Q: What does r²SCAN molecular dynamics give for the recoil ejection of AlCl from the surface of α-Al2O3(0001) slab with O exchanged for 2 Cl at a density of 2.9 per nm², starting from the clean surface (kick along the outward normal to the group fragment of 1 Al and 1 Cl as a whole with ligands that it shared with its neighbours, which has 3 Al-O and 1 Cl-Al bonds to the surface and whose Al lies 2.31 Å below the highest atom, 1.37 nm² cell at 0 K, one trajectory after a recoil of 22.56 eV)?
A: The magnetic moment within the fragment of 1 Al and 1 Cl's atomic spheres (at 6.5 fs) is 0.00 μB, the magnetic moment within the fragment of 1 Al and 1 Cl's atomic spheres (at 13.23 fs) is 0.00 μB, the magnetic moment within the fragment of 1 Al and 1 Cl's atomic spheres (at 20.39 fs) is 0.00 μB, the magnetic moment within the fragment of 1 Al and 1 Cl's atomic spheres (at 29.53 fs) is 0.36 μB, the magnetic moment within the fragment of 1 Al and 1 Cl's atomic spheres (at 39.61 fs) is 0.56 μB and the magnetic moment within the fragment of 1 Al and 1 Cl's atomic spheres (at 50.59 fs) is 0.51 μB.